Calculated properties

Within r2SCAN+rVV10, CrSe2 in P-3m1 (orbitals: Cr Se) is found to have a share of Cr s in the states at a free layer's Fermi level of 0.00 %, a share of Cr d in the states at a free layer's Fermi level of 44 %, a share of Se s in the states at a free layer's Fermi level of 0.00 % and a share of Se p in the states at a free layer's Fermi level of 53 %.